Computed values

crystal & system & functional & remark & result \\
\hline
SiOCH model surface of methylated a-SiO2 (2.8 Si-CH3/nm², 1.4 OH/nm²) & reaction O-[C4H12NSi]* + Ta(NMe2)5 → O-Ta(NMe2)4* + [C4H12NSi]NMe2 (Ta(NMe2)5 = pentakis(dimethylamido)tantalum) at a full inhibitor layer of bis(dimethylamino)dimethylsilane (bound by SiMe2(NMe2)2 + H* → SiC4H12N* + C2H7N; 0.7 per nm²), surface cell area 1.45 nm² & rev-vdW-DF2//r2SCAN+rVV10 & not checked against measurements; a higher saddle may lie on the way; from a constrained structure, not a true saddle; one patch of a glass that a learned potential made; the slab may have a lower form & ΔE_TS (vs. separated reactants) 2.38 eV; activation barrier from the adsorbed state 3.04 eV \\
bare Ru(0001) & reaction RuO4 → RuO3* + O* at a full inhibitor layer of butanal (bound by butanal → C4H7O* + ½ H2; 3.8 per nm²), less one molecule per cell,, 1.57 nm² cell & optB88-vdW//r2SCAN+rVV10 & not checked against measurements; from a constrained structure, not a true saddle; its electronic state is in doubt; the inhibitors move aside, over an unknown barrier & ΔE_TS (vs. separated reactants) -3.90 eV; change in transition-state energy on inhibition, inhibited minus uninhibited, most favourable site on each surface 0.66 eV \\
bare tungsten(110) & reaction [S]* + Hf(OiPr)4 → OiPr* + [S]Hf(OiPr)3* (Hf(OiPr)4 = tetraisopropoxohafnium) at a full inhibitor layer of butanethiol (bound by BuSH → C4H9* + S* + ½ H2; 2.7 per nm²), surface cell area 1.48 nm² & r2SCAN+rVV10 & not checked against measurements; an unconfirmed saddle & ΔE_TS (vs. separated reactants) 0.18 eV; activation barrier from the adsorbed state 1.17 eV \\
a-Si3N4 surface bearing 4.3 NH2 groups and 4.3 NH groups per nm² & reaction [C4H8O]* + Ru(chd)(CO)3 → [C4H8O]Ru(chd)(CO)2* + CO (Ru(chd)(CO)3 = tricarbonyl(1,3-cyclohexadiene)ruthenium) at a full inhibitor layer of butanal (bound by butanal → C4H8O*; 0.9 per nm²), surface cell area 1.16 nm² & ωB97M-V//r2SCAN+rVV10 & not checked against measurements; a structure isn't fully relaxed; from a constrained structure, not a true saddle; its edge-sharing tetrahedra may be unusually reactive; one patch of a glass that a learned potential made; the slab has a lower form & ΔE_TS (vs. separated reactants) 3.34 eV; activation barrier from the adsorbed state 4.23 eV \\